{"formula": "ZrSn2O6", "sg": "#162", "xc": "rigid-ion Morse (force field)", "remark": "without LO-TO splitting", "highest-frequency Γ mode without LO–TO splitting [cm^-1]": 818}
{"formula": "Mo15Sn2Se19", "sg": "R-3c", "case": "-1% biaxial strain in the (0001) plane", "xc": "DFT (r2SCAN)", "remark": "without LO-TO splitting", "highest-frequency Γ mode without LO–TO splitting [cm^-1]": 312}
{"formula": "Zn5STe4", "sg": "#44", "xc": "DFT (PBEsol)", "remark": "without LO-TO splitting", "highest-frequency Γ mode without LO–TO splitting [cm^-1]": 296}
{"formula": "CdGaBiSe", "sg": "#160", "xc": "vdW-DF2", "remark": "without LO-TO splitting", "highest-frequency Γ mode without LO–TO splitting [cm^-1]": 180}